DFT results

Q: What does r2SCAN+rVV10 give for Ba3Sc2S6 (#139)?
A: The electron effective mass in the ab plane is 0.66 m0.

Q: What does r2SCAN+rVV10 shifted to the HSE06 gap give for Na2PmHoSe4 (#10)?
A: The n(589 nm, E ⊥ ab) is 2.43, the n_b(589 nm) is 2.62 and the index of refraction along a at a wavelength of 589 nm is 2.62.

Q: What does DFT-r2SCAN give for Hf3Pd2Zn (P4mm)?
A: The imaginary part of the dielectric constant due to interband transitions at 0.5 eV is 69, the imaginary part of the dielectric constant due to interband transitions at 0.75 eV is 61, the imaginary part of the dielectric constant due to interband transitions at 1 eV is 42, the imaginary part of the dielectric constant due to interband transitions at 1.25 eV is 29, the imaginary part of the dielectric constant due to interband transitions at 1.5 eV is 25 and the imaginary part of the dielectric constant due to interband transitions at 2 eV is 18.

Q: What does DFT-HSE06 give for ScCrPoO6 (#163)?
A: The calculated lowest direct bandgap is 1.69 eV and the calculated energy gap including spin-orbit interaction is 1.68 eV.